DFT results

rhombohedral MoAl5 (R-3c, #167) (0.2 atomic percent excess aluminum) was studied in PBEsol + dilute-defect thermodynamics (remark: the same calculation in r2SCAN missed its lab check on diffusion in compounds; a lower path may exist), where its total effective activation energy for diffusion perpendicular to the c axis by vacancy pairs (divacancies) at 300 °C, formation plus migration equals 5.02 eV and its basal-plane apparent activation energy for diffusion by the Mo interstitial mechanism at 300 °C, formation plus migration equals 7.68 eV.